DFT results

Task: estimate the r²SCAN+rVV10 result for a surface Mo atom (bonded to O and 10 Mo, and to Br of the adsorbate; 1.0 Å below the adsorbate-free surface's top heavy atom; one of 3 alike) beside intact adsorbed HfBr4 on Mo(110) with half a monolayer of O adsorbed at three-fold hollows in a (2×1) pattern (θ = 0.89 nm⁻²) (remark: partly dissociated, with a bond stretched by over 18%).
Answer: molybdenum–oxygen bond length 2.21 Å, min. Mo-Mo bond distance 2.58 Å, Mo-Mo bond length (max) 3.28 Å and molybdenum–bromine bond distance to the adsorbate 2.73 Å

Q: What does r²SCAN+rVV10 give for a Mo atom (in Cl2HMoO; bonded to O, H and 2 Cl, and to Si of the surface) of reacted MoO2Cl2 (split into Cl2HMoO (with H from the slab, on Si) and O (on Si)) on Si(100)-(2×1), with one H on each dimer atom (coverage 0.85 per nm²) (remark: other products may be lower)?
A: The molybdenum–oxygen bond length is 1.66 Å, the molybdenum–hydrogen bond length is 1.70 Å, the molybdenum–chlorine bond length is 2.27 Å, the length of the Mo-Si bond to the substrate is 2.54 Å and the Δz above the uppermost heavy atom of the adsorbate-free surface is 2.2 Å.